Relaxed structures from a DFT study of the reaction NH3(g) → NH2* + H* (dissociative adsorption; NH2 goes to the Ga atom and H to the As atom) at two bonded surface atoms (bare Ga and bare As) on clean GaAs(110)

They can include metastable forms and reference structures, such as a clean host or a free molecule. Learned potentials proposed many of the starting structures, and made any amorphous part.

A slab (As30Ga30H15N), relaxed in r2SCAN+rVV10 with the first 24 atoms held:
76
Lattice="11.9806 0 0 0 11.2954 0 0 0 25" pbc="T T F"
H 0 0.529 6.033
H 3.994 0.529 6.033
H 7.987 0.529 6.033
H 1.997 3.73 6
H 5.99 3.73 6
H 9.984 3.73 6
H 0 6.176 6.033
H 3.994 6.176 6.033
H 7.987 6.176 6.033
H 1.997 9.378 6
H 5.99 9.378 6
H 9.984 9.378 6
As 0 1.412 7.282
As 3.994 1.412 7.282
As 7.987 1.412 7.282
Ga 1.997 2.824 7.282
Ga 5.99 2.824 7.282
Ga 9.984 2.824 7.282
As 0 7.06 7.282
As 3.994 7.06 7.282
As 7.987 7.06 7.282
Ga 1.997 8.472 7.282
Ga 5.99 8.472 7.282
Ga 9.984 8.472 7.282
Ga 0 5.572 9.242
Ga 3.997 5.57 9.239
Ga 7.984 5.57 9.239
Ga 0 11.223 9.243
Ga 3.991 11.223 9.245
Ga 7.99 11.223 9.245
As 1.997 4.159 9.295
As 5.99 4.155 9.291
As 9.984 4.16 9.295
As 1.995 9.81 9.291
As 5.99 9.814 9.29
As 9.986 9.81 9.291
As 0 1.311 11.273
As 3.992 1.312 11.273
As 7.989 1.312 11.273
Ga 1.997 2.735 11.264
Ga 5.99 2.729 11.255
Ga 9.983 2.734 11.263
As 0 6.964 11.268
As 3.994 6.971 11.257
As 7.987 6.971 11.257
Ga 1.996 8.388 11.258
Ga 5.99 8.396 11.259
Ga 9.985 8.388 11.258
As 5.991 4.145 13.229
As 2.002 4.169 13.261
As 9.979 4.169 13.261
Ga 0 5.581 13.322
Ga 4.013 5.578 13.297
Ga 7.968 5.578 13.297
As 2.008 9.819 13.256
As 5.991 9.838 13.255
As 9.973 9.819 13.256
Ga 0 11.227 13.335
Ga 3.996 11.266 13.36
Ga 7.985 11.266 13.36
Ga 2.003 2.332 14.831
Ga 9.977 2.332 14.831
Ga 1.98 7.988 14.817
Ga 5.99 8.004 14.807
Ga 10 7.988 14.817
Ga 5.99 2.54 15.058
As 0 1.148 15.483
As 4.004 1.171 15.495
As 7.977 1.171 15.495
As 0 6.782 15.492
As 3.996 6.805 15.457
As 7.984 6.805 15.456
N 5.991 3.903 16.65
H 5.174 4.516 16.601
H 6.808 4.515 16.601
H 5.99 3.439 17.553
